Calculated properties

* HfO2 in Pca21, Si on Hf's site next to a vacancy of O, charge -1, spin 1/2, on the O site with 3 Hf at a mean 2.10 Å, about C1 symmetry, nucleus: Hf with 7 O at 2.07 to 2.26 Å, 3.15 Å from the atom with the most spin: PBEsol on HSE06 geometries (remark: the electron may be partly the host's own; the isotropic part lacks core polarization) ¹⁷⁷Hf isotropic hyperfine parameter a_iso 1.93 MHz, dipolar ¹⁷⁷Hf hyperfine coupling constant T (A∥ = a_iso + 2T) 2.60 MHz
* HfZrO4 in Pc, N on O's site next to Y on Hf's site, polar orthorhombic phase, Hf and Zr in alternate (001) planes, charge +3, spin 1/2, on the O site with 2 Hf and 1 Zr at a mean 2.11 Å, about C1 symmetry, nucleus: Hf with 7 O at 2.07 to 2.34 Å, 3.19 Å from the atom with the most spin: HSE (remark: the isotropic part lacks core polarization) ¹⁷⁷Hf isotropic hyperfine parameter a_iso 22.1 MHz, dipolar ¹⁷⁷Hf hyperfine coupling constant T (A∥ = a_iso + 2T) 2.76 MHz